| Compound | Symmetry | System | Functional | Remark | Magnetic moment [μB per atom] |
|---|---|---|---|---|---|
| (11-20)-oriented Co<sub>7</sub>Fe surface | #187 | t<sub>film</sub> = 3.7 Å | DFT (r2SCAN) | - | 2.07 |
| Fe5Co4Ge | C2/m | (100) surface, 17.2 Å film | DFT-PBEsol | - | 1.86 |
| ZrCo4P2 | P42/mnm | - | DFT (r2SCAN) | - | 0.71 |
| ZrCrCN | #160 | - | DFT-PBEsol | not the ground state | 0.53 |
| (001)-oriented CuMg<sub>2</sub>As<sub>2</sub>O<sub>8</sub> surface | #2 | t<sub>film</sub> = 6.2 Å | DFT-PBEsol | - | 0.08 |
| NiPSe3 | R-3 | - | rev-vdW-DF2 | not the ground state | 0.17 |
| NiFeGe | #194 | - | DFT-PBEsol | not the ground state | 0.72 |
| RuCo2Ni3Al6 | Pmm2 | - | hybrid DFT (HSE06) | - | 0.14 |
| DyRh₂Si₂ | I4/mmm, tetragonal | - | PBEsol+U | - | 0.92 |
| (010)-oriented NiFe<sub>5</sub> surface | #12 | t<sub>film</sub> = 14.6 Å | DFT (r2SCAN) | not the ground state | 2.36 |
| (001)-oriented NiV surface | #129 | t<sub>film</sub> = 10.8 Å | DFT (r2SCAN) | - | 0.53 |
| NbVFe2 | P4/mmm | (110) surface, 3.9 Å film | DFT (LDA) | doubtful | 0.25 |
| (110)-oriented GaCo<sub>4</sub>Sc<sub>5</sub> surface | #123 | t<sub>film</sub> = 6.6 Å | hybrid DFT (HSE06) | - | 0.29 |
| (010)-oriented Al<sub>2</sub>FeLiO<sub>6</sub> surface | #12 | t<sub>film</sub> = 8.4 Å | DFT-PBEsol | not the ground state | 0.30 |
| PtGdSi | #109 | - | vdW-DF2 | - | 2.35 |
| (110)-oriented Au<sub>4</sub>VHf surface | #123 | t<sub>film</sub> = 4.9 Å | DFT (r2SCAN) | - | 0.42 |